monoclinic HfO2 (P21/c), Mg on Hf's site, charge -1, spin 1/2, about C1 symmetry, nucleus: O with 2 Hf at 1.98 to 2.00 Å and 1 Mg at 2.13 Å, 2.77 Å from the atom with the most spin by DD-PBE0 on HSE06 geometries (remark: this charge is never the stable one) -> isotropic hyperfine parameter a for ¹⁷O -3.11 MHz, ¹⁷O axial hyperfine parameter b with A∥ = a + 2b -4.41 MHz, nuclear quadrupole coupling constant of ¹⁷O 1.18 MHz, Voronoi spin population of the atom 0.023 electrons
quartz (SiO<sub>2</sub>) (No. 154), C<sub>Si</sub>-F<sub>O</sub> pair, charge 0, spin 1/2, about C1 symmetry, nucleus: O with 2 Si at 1.61 Å, 3.76 Å from the atom with the most spin by hybrid DFT (HSE06) -> isotropic hyperfine parameter a for ¹⁷O -5.87 MHz, ¹⁷O axial hyperfine parameter b with A∥ = a + 2b -0.50 MHz, nuclear quadrupole coupling constant of ¹⁷O -5.56 MHz, η<sub>Q</sub> 0.20, Voronoi spin population of the atom 0.004 electrons, s-orbital spin population in the atom's PAW sphere 0.001 electrons